First-principles data

crystal	functional	result
coincidence site lattice grain boundary in molybdenum (Σ = 17, (410) boundary plane)	r²SCAN	γ_GB 2.162 J m⁻²; excess volume V_ex 0.252 Å; specific GB resistivity γ 0.794 fΩ m²
Cu Σ5(100) twist GB	r2SCAN (VASP, on a learned potential's structure, cutoff ev: 450, mesh ang: 32)	γ_GB 0.871 J m⁻²
Ru (31-40) grain boundary	r²SCAN	γ_GB 1.94 J m⁻²; excess volume V_ex 0.315 Å; specific GB resistivity γ 0.714 fΩ m²